DFT results

Crystal  Space group  System  Functional  Remark  Ionisation energy [eV]
Pb2ZrTiO6  Amm2  (010) surface, 12.0 Å film  GGA-PBEsol  -  5.49
ordered Hf₀.₅Ti₀.₅O₂  C2/m  (100) facet, 5.0 Å film  GGA-PBEsol  -  5.99
Mg2AsCl  R3m  (11-20) surface, 10.9 Å film  PBE+D3  -  4.54
Zn2NCl  R3m  sheet, 1 layer  PBE+D3(BJ)  doubtful  4.06